Formula & System & Functional & Remark & ²⁷Al quadrupolar coupling constant [MHz] & Integrated spin magnetization in the atom's Voronoi volume [electrons] \\
\hline
aluminium nitride & C atom occupying a N lattice site adjacent to a Hf atom occupying an Al lattice site, charge +1, spin 1/2, about C3v symmetry, nucleus: Al with 4 N at 1.89 Å, 4.26 Å from the atom with the most spin, mean of 6 alike & r2SCAN on HSE06 geometries & - & 1.11 & 0.002 \\
alpha-aluminum(III) oxide & Ta interstitial, charge -1, spin 1, about C1 symmetry, nucleus: Al with 4 O at 1.81 to 1.91 Å, 2.34 Å from the atom with the most spin & r2SCAN on HSE06 geometries & this charge is never the stable one; the ground state is unsure & -16.4 & 0.050 \\